## CrHgTe4 (P2/m)
r2SCAN results
remark: doubtful: it includes the strain energy of another functional's geometry
ΔEf: -0.1 eV atom⁻¹

## CaGeIn2 (Fm-3m)
HSE06 results
ΔEf: -0.1 eV atom⁻¹

## SnW3S3Se5 (P3m1)
vdW-DF-cx results
remark: doubtful: it includes the strain energy of another functional's geometry
ΔEf: -0.5 eV atom⁻¹

## InRuScTa (P4mm)
RPA@r2SCAN results
ΔEf: -0.3 eV atom⁻¹

## InMg2O6Sb (R3)
optPBE-vdW results
ΔEf: -2.2 eV atom⁻¹

## CaCoNiSi2 (I-4m2)
optPBE-vdW results
ΔEf: -0.6 eV atom⁻¹

## BaAs2H8 (C2/m)
LDA results
remark: doubtful: it includes the strain energy of another functional's geometry
ΔEf: 0.0 eV atom⁻¹

## S2TeY2 (I4/mmm)
PET-OMAD-S (machine-learned potential) results
ΔEf: -1.7 eV atom⁻¹

## Co6NbNi5 (Cmmm)
SevenNet-l3i5 (machine-learned potential) results
ΔEf: 0.0 eV atom⁻¹

## NbO8Ti2W (C222)
r2SCAN results
ΔEf: -2.8 eV atom⁻¹

## CsInTe2 (Ama2)
HSE06 results
ΔEf: -0.8 eV atom⁻¹

## Te2V (P-6m2), spins ferromagnetic
optPBE-vdW results
ΔEf: -0.3 eV atom⁻¹

## Se4Te3 (C2/m)
rev-vdW-DF2 results
ΔEf: 0.1 eV atom⁻¹

## CdCu2HfSe4 (Aem2)
r2SCAN results
ΔEf: -0.7 eV atom⁻¹

## CsInSe2 (C2/c)
SOGGA results
ΔEf: -0.9 eV atom⁻¹

## BaIn2O6Sn (R-3)
LDA results
remark: doubtful: it includes the strain energy of another functional's geometry
ΔEf: -2.3 eV atom⁻¹